Compound & Space group & System & Method & Remark & Result \\
\hline
Mg$_4$BC & P3m1 & - & PET-OMat-S (machine-learned potential) & - & ΔE$_f$ 0.08 eV per atom \\
Hf3ZrS4Se4 & P2/m & neutral Zr interstitial, 24-atom cell, from the pure elements & HSE06+D3(BJ) & doubtful: it includes the strain energy of another functional's geometry & E$_f$ -1.62 eV \\
Co$_2$La$_2$GeSi & P4mm & neutral v$_\text{Co}$, 24-atom cell, from the pure elements & PBEsol & - & E$_f$ 1.29 eV \\
Au$_3$AgIn$_5$ intermetallic & I-4m2 & - & PET-OMat-S (machine-learned potential) & - & stiffness matrix element C44 11.76 GPa; Poisson's ratio (Voigt–Reuss–Hill average) 0.385; polycrystalline P-wave velocity 2.708 km/s; transverse wave speed c$_T$ in a polycrystalline solid 1.173 km/s; Debye temperature derived from elastic moduli 136.6 K \\
Mg$_3$HfZr$_{12}$ intermetallic & P4/mmm & neutral Mg$_\text{Zr}$ (site 5 of 5), 32-atom cell & PBEsol & - & N(E) within ~0.4 eV of E$_F$ 1.115 states/eV per atom \\
In$_6$P$_5$As(100) slab & C2 & 6.3 Å film & PBEsol & - & surface energy per unit area 0.73 J/m^2 \\
niobium(IV) sulfide & R3m & 2D sheet, 4 layers & r²SCAN+D3(BJ) & - & E$_{vac}$ − E$_F$ 5.43 eV \\
Ge$_3$Si$_7$C$_2$ & P3m1 & - & SCAN & - & N(E) within ~0.4 eV of E$_F$ 0.081 states/eV per atom \\
kagome-staircase nickel orthovanadate & - & Ru$_\text{V}$, 1 in 4 & r²SCAN & - & substitution energy 6.60 eV \\
Ga$_4$In$_4$S$_3$Se$_5$ & P3m1 & neutral v$_\text{S}$ (site 3 of 3), 48-atom cell & rVV10 & - & average outward breathing displacement of the defect's nearest neighbours 0.452 Å; displacement d$_{max}$ of the most displaced host atom 2.270 Å \\
Fe$_4$Pt$_4$Ni intermetallic & I4/mmm & - & PBEsol+DMFT & - & highest long-lived on-site d-electron moment in the paramagnetic (PM) phase 2.457 μ_B; largest instantaneous d-shell moment m$_{inst}$ 2.740 μ_B \\
TiAl4 & I4/m & - & r²SCAN & - & N(E) within ~0.4 eV of E$_F$ 0.578 states/eV per atom \\
MnAuCuAl & F-43m & (110) surface, 8.6 Å film & TASK & - & computed electronic band gap 0.00 eV \\
cobalt platinum telluride (Co$_2$PtTe$_4$) & I4$_1$/amd & Se$_\text{Te}$, 1 in 16 & r²SCAN & - & N(E) within ~0.4 eV of E$_F$ 0.413 states/eV per atom \\
LiZrRhSn & F-43m & Ni substituting for Rh, 1 in 8 & HSE12s & - & computed largest eigenvalue gap in the neighborhood of the Fermi level 1.183 eV; computed gap between the highest occupied and lowest unoccupied levels 0.000 eV; total magnetization of the cell 1 μ_B; largest local magnetic moment (spin contribution) 0.202 μ_B \\
lutetium copper oxide (LuCuO$_2$) & R-3m & (11-20) surface, 5.1 Å film & HSE06 & - & E$_{vac}$ − E$_{VBM}$ 4.61 eV \\
AcBaO2I & I4mm & - & PBEsol & - & volume per atom 26.2 Å3/atom \\
X1-gadolinium orthosilicate & - & - & PBEsol+SOC & doubtful & largest local magnetic moment (spin contribution) 6.750 μ_B; largest single-atom μ$_{orb}$ (magnitude) 0.016 μ_B \\
Rb2CdNiF6 & Fm-3m & In substituting for Ni, 1 in 4 & r²SCAN & not the ground state; doubtful: the moment doesn't fit the electron count, so bands are partly filled on this k-mesh & computed largest eigenvalue gap in the neighborhood of the Fermi level 2.265 eV; computed gap between the highest occupied and lowest unoccupied levels 0.000 eV \\
TaRuCo$_2$ intermetallic & I4/mmm & - & MACE-MPA-0 (machine-learned potential) & - & B$_0$ 232 GPa \\
HgCu$_2$GeS$_3$Te(010) slab & Cm & 7.9 Å film & HSE06 & - & computed electronic band gap 2.12 eV \\
Ru$_2$Ir$_2$Co intermetallic & R3m & - & MACE-MPA-0 (machine-learned potential) & - & ΔE$_f$ 0.06 eV per atom \\
Fe$_4$Pt$_3$Pd$_2$ intermetallic & C2/m & (100) surface, 8.0 Å film & BEEF-vdW & doubtful & spin polarisation near the Fermi level -72.26 % \\
L12 TaCo3 & Pm-3m & Bi substituting for Ta, 1 in 8 & HSE06 & - & N(E) within ~0.4 eV of E$_F$ 0.342 states/eV per atom \\
hafnium tantalum niobium nitride (Hf$_3$Ta$_2$NbN$_6$) & P3m1 & O$_\text{N}$ (site 4 of 6), 1 in 24 & MACE-MPA-0 (machine-learned potential) & - & substitution energy -0.83 eV \\
strontium copper arsenide (SrCu$_4$As$_2$) & P4$_2$/mnm & - & LDA & - & N(E) within ~0.4 eV of E$_F$ 0.262 states/eV per atom \\
MoSeTe & P63mc & neutral Mo vacancy, 24-atom cell, from the pure elements & LDA & doubtful: it includes the strain energy of another functional's geometry & E$_f$ 3.99 eV \\
niobium tungsten aluminum nitride (NbW$_3$Al$_2$N$_6$) & R3 & - & LDA & - & N(E) within ~0.4 eV of E$_F$ 0.413 states/eV per atom \\
ZnCd$_4$Se$_2$Te$_3$(010) slab & Imm2 & 8.8 Å film & BEEF-vdW & - & E$_{vac}$ − E$_{CBM}$ 4.29 eV \\
In$_2$PAs(100) slab & Pmn2$_1$ & 10.6 Å film & PBEsol & doubtful: the k-mesh, or the interpolation on it, may be too coarse & surface energy per unit area 0.64 J/m^2 \\
Li2CaGe & Fm-3m & neutral Li vacancy, 64-atom cell, from the pure elements & r²SCAN & doubtful & E$_f$ -0.31 eV \\
scandium titanium phosphide (ScTiP) & P4/nmm & - & PBEsol & - & B$_0$ 130 GPa \\